Calculated properties

BaCuScTe3 (No. 63); r²SCAN+rVV10; ρ_calc 6.00 g/cm3; E_hull (compound itself excluded from the hull) -28 meV atom⁻¹; cohesive energy per atom 4.38 eV per atom
Sc3Cu4Ge4 (No. 71); r2SCAN meta-GGA; ρ_calc 6.52 g/cm3; E_hull (compound itself excluded from the hull) -39 meV atom⁻¹; cohesive energy per atom 4.54 eV per atom; electronic DOS g(E_F) 0.20 per eV per atom
CsCaAl4Ge4 (No. 123); DFT (PBE); ρ_calc 3.90 g/cm3; E_hull (compound itself excluded from the hull) 11 meV atom⁻¹; cohesive energy per atom 3.37 eV per atom; electronic DOS g(E_F) 0.23 per eV per atom
Ti5SbTe2 (No. 140); r2SCAN meta-GGA; ρ_calc 6.90 g/cm3; E_hull (compound itself excluded from the hull) 171 meV atom⁻¹; cohesive energy per atom 4.29 eV per atom; electronic DOS g(E_F) 0.80 per eV per atom